crystal & symmetry & system & method & remark & result \\
\hline
α-Al$_{2}$O$_{3}$ & R$\bar{3}$c & Y$_{\mathrm{Al}}$–N$_{\mathrm{O}}$ center & HSE06 hybrid DFT & N_O–Y_Al(+4) may not be converged; the host may rearrange around N_O–Y_Al(+4) & binding energy E$_{b}$ (energy released on pairing) for N$_{\mathrm{O}}^{3+}$ + Y$_{\mathrm{Al}}^{+}$ → (N$_{\mathrm{O}}$–Y$_{\mathrm{Al}}$)$^{4+}$ 0.83 eV \\
cubic In$_{2}$O$_{3}$ & - & Zn$_{\mathrm{In}}$–Zn$_{\mathrm{In}}$ center & PBE0 & - & binding energy E$_{b}$ (energy released on pairing) for Zn$_{\mathrm{In}}^{0}$ + Zn$_{\mathrm{In}}^{0}$ → (Zn$_{\mathrm{In}}$–Zn$_{\mathrm{In}}$)$^{0}$ 1.47 eV; binding energy E$_{b}$ (energy released on pairing) for Zn$_{\mathrm{In}}^{-}$ + Zn$_{\mathrm{In}}^{-}$ → (Zn$_{\mathrm{In}}$–Zn$_{\mathrm{In}}$)$^{2-}$ -0.34 eV \\